DFT results

crystal, space group, experiment, functional, remark, net spin moment [μB/atom]
BaO6TeV, "P-31c, #163", -, r2SCAN meta-GGA, -, 0.00
Ag5Al2Mg, "I4/mmm, #139", -, r2SCAN meta-GGA, -, 0.00
1T-PtTe2, -, -, vdW-DF-cx, -, 0.00
FeSi-type AlPt, -, -, r2SCAN meta-GGA, -, 0.00
HgLiMg3, "Cmcm, #63", -, r2SCAN meta-GGA, -, 0.00
MnRh3, "Pm-3m, #221", -, r2SCAN meta-GGA, -, 0.00
NbO4Tl, "C2/c, #15", -, r2SCAN meta-GGA, -, 0.00
Mg4Sn2Sr, "P42/mnm, #136", -, r²SCAN+rVV10, -, 0.00
Li2S3Sn2, "C2/m, #12", -, r2SCAN meta-GGA, -, 0.00
spinel Ga2O4Zn, "Fd-3m, #227", -, r2SCAN meta-GGA, -, 0.00
GeKSe4Sm, "P21, #4", -, r2SCAN meta-GGA, 4f moments left out, 0.00
Ga2MnSe4, "I-42m, #121", -, r2SCAN meta-GGA, -, 0.00
AlCdSbTe, "R3m, #160", -, r²SCANh, -, 0.00
hcp Fe, "P63/mmc, #194", Fe (bcc α): saturation moment per atom = 2.2 μB, r2SCAN meta-GGA, -, 2.77
Rb2CrO3, Cmcm, -, r²SCAN+U, -, 0.00
LaRu2Si2, I4/mmm, -, DFT (PBEsol), -, 0.00
NaO4ScSn, "Pmc21, #26", -, HSE06 hybrid DFT, -, 0.00
Pt2S3, "R-3m, #166", -, r²SCAN+D4, -, 0.00
Cd3La2Ni2, "Cmmm, #65", -, r2SCAN meta-GGA, -, 0.00
Ir4Ru5, "I4/mmm, #139", -, r2SCAN meta-GGA, -, 0.00
AsMgPSi, "Cc, #9", -, r2SCAN meta-GGA, -, 0.00
ε-FeSi, "P213, #198", "FeSi (phase not stated): saturation moment per atom = 0.1 μB (5 K, disordered alloy, per Fe atom, magnetisation measurements)", DFT (PBEsol), -, 0.00
hexagonal Laves phase Be2W, -, -, r2SCAN meta-GGA, -, 0.00
alpha-O3Rh2, -, -, HSE06 hybrid DFT, -, 0.00